First-principles data

Crystal, Symmetry, Case, Theory, Result
cubic CaRuO3, Pm-3m, -, DFT-PBEsol, K_0 180 GPa
In7PAs5Sb, R3m, -, DFT-PBEsol, volumetric mass density 5.499 g cm⁻³; mean nearest-neighbour (NN) spacing 2.630 angstrom; a 4.328 angstrom; unit-cell edge length c 74.32 angstrom; average distance from the In site to its 4 nearest neighbors 2.653 angstrom
Nb2C, P-3m1, +1.5% uniaxial strain along [11-20], PET-OMAD-S (machine-learned potential), energy relative to the unstrained structure -0.165 meV/atom; uniaxial tensile stress (negative in compression) 1.052 GPa
HfMoNbO8Zr, P2, -, CHGNet 0.3.0 (machine-learned potential), K_0 134 GPa